Calculated properties

ωB97X-D3(BJ) run on gas-phase ligand exchange MoH2Cp2 + AlI3 → MoHCp2I + AlHI2 finished: ΔS_rxn at 298 K and 1 bar = 10.9 J/(mol K), ZPE correction to ΔH_rxn = -0.5 kJ mol⁻¹